First-principles data

Formula; System; Method; Remark; Core-level Al 2p3/2 binding energy (from the vacuum level of the adsorbate-free surface, calibrated to one measured line) [eV]
bare α-Al2O3(0001); "surface Al atom (bonded to 3 O, and to F of the adsorbate; 0.5 Å above the adsorbate-free surface's top heavy atom) beside reacted MoF6 (split into F4Mo (on Al and O) and 2 × F (on Al)), coverage 0.73 per nm²"; PBEsol ΔSCF on r2SCAN+rVV10 geometries; "its lab check passed, but had no case like this; its calibration, in a metal, may not carry over; other products may be lower"; 78.31